{"formula": "Si(110), with one H on each top Si atom", "case": "etch step (*Si)(*SiH)2Si• + CCl4(g) → (*Si)(*SiH)2SiCl + CCl3(g) (the dangling bond taking Cl from CCl4), 1.25 nm² cell", "xc": "r2SCAN+rVV10", "change in the cell's outward dipole (after the step, with any gaseous product gone, from the surface before the step) [e Å]": -0.10}
{"formula": "α-cristobalite SiO2(101) slab with 4.9 single Si–OH groups per square nanometer of surface", "case": "reaction O-ZrCl(OH)2* + H2O → O-Zr(OH)3* + HCl (co-reactant's ligand exchange; following O-H* + ZrCl4 → O-ZrCl3* + HCl and then O-ZrCl3* + H2O → O-ZrCl2(OH)* + HCl and then O-ZrCl2(OH)* + H2O → O-ZrCl(OH)2* + HCl; the grafted Zr is bonded to one O and one OH of the surface), slab area 1.63 nm² per cell", "xc": "r2SCAN+rVV10", "change in the cell's outward dipole (after the step, with any gaseous product gone, from the surface before the step) [e Å]": 0.46}